First-principles data

| formula | case | theory | remark | electron potential energy in vacuum outside the positive polar surface minus that outside the negative one [eV] |
|---|---|---|---|---|
| slab model of the orthorhombic Pca21 ZrO2 (011) surface (free-standing, 8 cation layers) | polar axis [001], coverage of 3 H2O per 38 Å² on each face, with 1 H⁺ per 38 Å² shifted from the positive face to the negative face | r2SCAN on r2SCAN+rVV10 geometries | not checked against measurements; some molecules are loosely bound and turn easily; sensitive to the arrangement of H | -0.72 |
| slab model of the orthorhombic Pca21 Hf0.5Zr0.5O2 (101) surface (free-standing, 4 cation layers) | polar axis [001], Hf planes alternating with Zr planes, 1×2 cell, 1 × (O²⁻ adsorbed on the + face, O²⁻ removed from the − face) per 74 Å² cell | r2SCAN on r2SCAN+rVV10 geometries | not checked against measurements; it may have no barrier to the lower form; only metastable | 0.02 |